Computed values

At the r2SCAN level, the bcc W(110) / C54 TiSi2(001) junction (named from the bottom of the stack upward, surface meshes matched 11:4, strained up to 1.7% to fit, 12° angle between close-packed rows of adjacent crystals, a and c taken as the shortest and longest axes) (remark: an idealized interface) shows a net Bader charge per area of the lower W of -0.1 e/nm² and a net Bader charge per area of the upper TiSi2 of 0.1 e/nm². According to r2SCAN, the bcc-W(110)/B1-TiN(001)/bcc-W(110) trilayer with 4 atomic layers of TiN (stack listed bottom to top, 15:12:15 surface unit cells, maximum strain 2.2%, twist between close-packed rows of successive crystals 8° then 8°) (remark: an idealized interface) has a net Bader charge per area of the lower W of 1.0 e/nm², a net Bader charge per area of the TiN of -1.9 e/nm² and a net Bader charge per area of the upper W of 1.0 e/nm².